Computed values

At the ωB97M-V/SMD//B3LYP-D4 level, the aqueous oxidation of the Ge-Ge bond of Ge(GeH3)(OH)F-GeH3 (a cluster model of germanium) by HO2⁻ (3 further explicit waters, etchant at 1 mol/L, multistep oxidation) (remark: this method missed its lab check) shows an Eel(reactant complex) − Eel(separated reactants) of -54.3 kJ/mol, a TS1 electronic energy relative to the free reactants (Ge-O bond forms) of -41.1 kJ/mol, an electronic energy of the adduct intermediate relative to the separated reactants of -82.1 kJ/mol and a relative electronic energy of the product complex (separated reactants set to zero) of -459.2 kJ/mol.